Simulation summary

2H-WSe2 [P63/mmc], Mo on W's site next to interstitial H, 2H polytype, at the measured lattice, charge +1, atom: Mo with 6 Se at 2.52 to 2.53 Å, part of the defect / r²SCAN / Bader charge of Mo (ground state): 0.99 e
amorphous In-Ga-Zn oxide (In:Ga:Zn = 3:2:1), O atom (bonded to 2 Ga and 1 Zn; 3.32 Å from the defect) at an O vacancy (charge +2; the missing O was bonded to 2 In, 1 Ga and 1 Zn; nearest metals Ga at 2.0 Å, In at 2.1 Å, Zn at 2.2 Å, In at 2.2 Å and In at 3.4 Å) / HSE06 on r2SCAN geometries (remark: such values missed their lab check; a learned potential made the glass) / quadrupole coupling C_Q of ¹⁷O: 5.95 MHz
bare Ge(100) in the p(2×2) buckled-dimer reconstruction, C atom (bonded to H and 2 C; one of 4 alike) of intact adsorbed benzotriazole, adsorbate coverage of 0.78 per nm² / HSE06 ΔSCF on r2SCAN+rVV10 geometries (remark: not checked against measurements; less sure, as electrons probably drifted into a level that the hole pulls down) / core-level C 1s binding-energy shift (relative to C bonded to H and 2 C in gaseous benzotriazole, a mean over 4 such atoms): -0.19 eV
reaction Rh(MeCp)(chd)* → Rh(chd)* + (MeCp)* on Rh(111) precovered with 10.2 H per nm², 1.57 nm² cell, chd: 1,3-cyclohexadiene / harmonic transition-state theory on rev-vdW-DF2 (remark: this method missed its lab check on clean surfaces' barriers; the path may rise further; any barrier to entering the layer is left out; only an estimate, as no saddle converged; may be too fast, as any rise to the separated fragments isn't counted) / log10 of the reaction probability per collision from the gas (300 °C, if the layer doesn't block it): -0.1
Sr,W-codoped polar orthorhombic HfO$_2$ (Pca2₁) with 6.25% Sr and 6.25% W on the cation sites, zero external stress, one Hf$_{28}$Sr$_2$W$_2$O$_{64}$ SQS supercell, one domain, index 1 for the long axis and 3 for the polar axis, pointing along P relative to fluorite / HSE06 (remark: not checked against measurements) / elastic constant C44: 87 GPa / elastic constant C55: 71 GPa / elastic constant C66: 111 GPa
HfO$_2$(001) (monoclinic), hydroxylated, 7.6 bridging OH·nm⁻², ordered monolayer of the silanetriol C10H7F17O3Si (O-H* + R-Si(OH)3 → O-Si(OH)2R* + H2O, R = 1H,1H,2H,2H-perfluorodecyl) / rev-vdW-DF2 (remark: this kind of calculation missed its lab check; the silanes aren't cross-linked) / packing density with the lowest energy per molecule (out of 2.53 and 3.79): 3.79 molecules/nm²
trigonal yttrium oxyfluoride, $\mathrm{Re_{Y}}$ / r2SCAN with HSE06 band edges / zero phonon line (hole capture at charge +1): 3.67 eV / relaxation energy (hole capture at charge +1): 1.65 eV / mean phonon energy (hole capture at charge +1): 63 meV / lower bound on the Huang Rhys factor (hole capture at charge +1): 25.9 / classical barrier to nonradiative capture (hole capture at charge +1): 0.63 eV / emission width at 300 K (hole capture at charge +1): 0.83 eV
Si–O bond cleavage by aqueous OH⁻ in the low-k organosilicate cluster model Si(CH$_3$)F$_2$-OSiH$_3$, microsolvated by 3 extra waters, 1 mol/L etchant, associative route / ωB97M-V/SMD//B3LYP-D4 (remark: this method missed its lab check) / Gibbs energy barrier at 25 °C (largest rise from the reactants or any minimum reached first): 51.0 kJ/mol / log10 of the Eyring rate per bond in s⁻¹ (25 °C, 1 mol/L of etchant): 3.9
PH$_2$* on tetragonal MoSi$_2$(110) (Mo/Si termination) / rev-vdW-DF2 (remark: this method missed its lab check) / formation energy (against PH3(g) and H2(g)): -1.20 eV
Ir (iridium) [Fm$\bar{3}$m, no. 225], interstitial N paired with Mn substituting for Ir, 108-atom host supercell, defects separated by 1.80 Å, no host atom adjacent to both, 3 iridium atoms next to the nitrogen / RPBE on rescaled r2SCAN geometries (remark: not checked against measurements; the functionals find different magnetic states) / binding energy (positive if they attract): 0.609 eV
O vacancy near the interfaces of Hf$_{0.5}$Zr$_{0.5}$O$_2$ over SiO$_2$ on Si(001), 1.7 Å deep in amorphous Hf$_{0.5}$Zr$_{0.5}$O$_2$ from its first interface with SiO$_2$, interface 2, site bonded to 3 Hf / TASK (remark: one site in one model; a metastable level in HSE06; the same calculation in HSE06 missed its lab check) / transition level above valence band of Si (+1/0): 0.41 eV
otherwise clean InP(110) surface, reaction C2H5* + H* → C2H6(g) (recombinative desorption) at two bonded surface atoms (In-C2H5 and P-H), 1.47 nm² supercell / RPBE//r2SCAN+rVV10 (remark: not checked against measurements) / reaction energy (to the separated products): -0.61 eV / reaction energy (to the adsorbed products, before desorption): -0.46 eV / desorption energy of the gaseous product: -0.14 eV
α-quartz SiO2 [P3221], Sn on Si's site next to Zr on Si's site, in its lowest form at each charge / r²SCAN (remark: the supercell may bias an open shell's anisotropy; not checked against measurements) / lowest principal value of the elastic dipole (positive if it expands the crystal) (charge +1, Fermi level at the valence band top): -3.9 eV / middle principal value of the elastic dipole (positive if it expands the crystal) (charge +1, Fermi level at the valence band top): 2.0 eV / highest principal value of the elastic dipole (positive if it expands the crystal) (charge +1, Fermi level at the valence band top): 12.1 eV
pristine W(110), C atom (in CO; bonded to O, and to 4 W of the surface) of the adsorbed product of the step W(CO)5* → W(CO)4* + CO* (earlier: W(CO)6 dissociates at its bond to CO), adsorbate coverage of 0.88 per nm² / r2SCAN on r2SCAN+rVV10 geometries (remark: the product may have lower forms) / Bader charge of C (ground state): 0.09 e / Bader charge of C (with the core hole, counting its charge): -0.53 e / adsorbate's gain of Bader electrons with the core hole (which overstates the charge transfer): 1.10
GeH4 adsorbed on hydroxylated rutile SnO2(110), with 4.7 terminal OH and 4.7 bridging OH per nm², coverage 0.78 per nm², intact / HSE06-D3//r2SCAN+rVV10 (remark: not checked against measurements; depends on the slab's thickness) / adsorption energy (negative if bound): -0.31 eV
Si$_3$H$_8$* dissociation to SiH$_3$SiH$_2$SiH$_2$* + H* over Si-terminated HfSi(210) (lattice constants b < c < a) / RPBE//rev-vdW-DF2 / energy of the transition state relative to the gas-phase reactant: -0.72 eV
atomic I adsorbed on Ru(0001) precovered with 1.3 cod per nm², 1.59 nm² cell, cod: 1,5-cyclooctadiene / RPBE//rev-vdW-DF2 (remark: the same calculation in rev-vdW-DF2 missed its lab check on clean surfaces) / adsorption energy (negative if bound): -2.85 eV
ZrC [Fm-3m], Si migration by the interstitial mechanism / r²SCAN (remark: not checked against measurements) / migration barrier (in all three dimensions): 2.26 eV / solution energy at the highest saddle (against bulk Si): 7.08 eV
β-Si$_3$N$_4$(0001) surface with 6.0 Cl atoms and 6.0 NH groups per nm², etch step (*N)2(*NH)SiCl + H2O(g) → (*N)2SiCl(OH)···*NH2 (H2O adding across the Si-N back bond (to *NH)), cell area 1.50 nm² / HSE06-D3(BJ)//r2SCAN+rVV10 with a CCSD(T) cluster correction (remark: r2SCAN+rVV10 missed its lab check on barriers) / activation barrier (from the adsorbed state): 1.92 eV / transition-state energy (relative to the separated reactants): 1.77 eV
hydroxylated wurtzite ZnO(10-10), with 3.0 terminal OH, 3.0 bridging OH and 3.0 H2O per nm², Cl atom (in Cl3Zr; bonded to Zr; accepting an H bond from O; one of 3 alike) of the adsorbed product of the step O-H* + ZrCl4 → O-ZrCl3* + HCl, coverage 0.75 per nm² / r2SCAN ΔSCF on r2SCAN+rVV10 geometries (remark: not checked against measurements; the product may have lower forms) / core-level Cl 2p3/2 binding-energy shift (relative to Cl bonded to Zr in gaseous ZrCl4): -2.98 eV / initial-state part of the Cl 2p3/2 shift (relative to Cl bonded to Zr in gaseous ZrCl4): -1.84 eV / final-state (screening) part of the Cl 2p3/2 shift (relative to Cl bonded to Zr in gaseous ZrCl4): -1.14 eV
ZrN (zirconium nitride) [Fm$\bar{3}$m, no. 225], $\mathrm{In_{Zr}}$, rich limits from the elemental reference phases or the onset of spontaneous vacancy formation, neglecting secondary compound phases / optB86b-vdW on r2SCAN geometries (remark: not checked against measurements) / solution energy (Zr-rich, In from bulk In): 4.95 eV / solution energy (N-rich, In from bulk In): 2.13 eV
CH3CH2C adsorbed on Al/Cu-terminated η2-CuAl(001) (axes b < c < a) / rev-vdW-DF2 (remark: this method missed its lab check) / formation energy (against CH4(g) and H2(g)): 2.66 eV
Cl on O's site in amorphous Ga-Zn oxide (Ga:Zn = 1:1), at an O site originally bonded to Ga at 1.86 Å, Ga at 1.87 Å, Zn at 1.93 Å / r²SCAN (remark: a learned potential made the glass; not checked against measurements; one site in one model) / reaction energy of filling the O vacancy (negative if favourable) (from ½Cl2, charge 0 when empty and +1 when filled, Fermi level at the conduction band minimum): -1.86 eV / reaction energy of filling the O vacancy (negative if favourable) (from ½Cl2, charge +2 when empty and +1 when filled, Fermi level at the conduction band minimum): -2.65 eV
bare Co(0001), surface Co atom (bonded to 9 Co, and to O of the adsorbate; 0.1 Å above the adsorbate-free surface's top heavy atom; one of 2 alike) beside intact adsorbed EtCOOH, coverage 1.19 per nm² / PBEsol ΔSCF on r2SCAN+rVV10 geometries (remark: its lab check passed, but had no case like this; its calibration, in a metal, may not carry over; about the mean of a spin-split line) / core-level Co 2p3/2 binding energy (from the Fermi level, calibrated to one measured line): 778.10 eV